Simulation summary

DFT-PBE predicts that the (0 1 0) orthorhombic CoNiGe2 surface [Pmc21] (6.0 Å thick) has a γ_surf of 1.8 J m⁻².

DFT (LDA) predicts that the (001) surface of α-NaVO3 [C2/c] (11.1 Å film) (remark: doubtful: it includes the strain energy of another functional's geometry) has a γ_surf of 0.6 J m⁻².

DFT-PBE predicts that the (0 0 1) monoclinic ZnSnO3 surface [C2/m] (5.8 Å thick) (remark: doubtful: it includes the strain energy of another functional's geometry) has a γ_surf of 0.7 J m⁻².

vdW-DF predicts that the (1 1 0) cubic WFe2Al surface [Fm-3m] (6.2 Å thick) (remark: not the ground state; doubtful: it includes the strain energy of another functional's geometry) has a γ_surf of 2.4 J m⁻².

DFT-PBEsol predicts that the (1 0 1) collapsed tetragonal CaFe2As2 surface [I4/mmm] (7.3 Å thick) (remark: doubtful) has a γ_surf of 1.6 J m⁻².

DFT (r2SCAN) predicts that the (1 0 0) tetragonal InGa2As3 surface [I-4m2] (4.2 Å thick) has a γ_surf of 0.5 J m⁻².

DFT-PBE predicts that the (0001) surface of Ni2In3 [P-3m1] (16.1 Å film) has a γ_surf of 1.0 J m⁻².

DFT (LDA) gives the (0 0 1) α-Ti3O5 surface (14.6 Å thick) a γ_surf of 1.3 J m⁻².

DFT-PBE predicts that the (0 0 1) monoclinic ZrS2 surface [P21/c] (9.3 Å thick) (remark: doubtful: it includes the strain energy of another functional's geometry) has a γ_surf of 0.8 J m⁻².

SevenNet-0 (machine-learned potential) gives the (1 0 0) monoclinic GaAlO3 surface (5.8 Å thick) a γ_surf of 0.6 J m⁻².

MACE-MPA-0 (machine-learned potential) gives the (1 0 0) monoclinic NbMnGe4 surface [C2/m] (8.4 Å thick) a γ_surf of 0.8 J m⁻².

MACE-MPA-0 (machine-learned potential) gives the (11-20) rhombohedral SnCdTe2 surface [R-3m] (8.9 Å thick) a γ_surf of 0.1 J m⁻².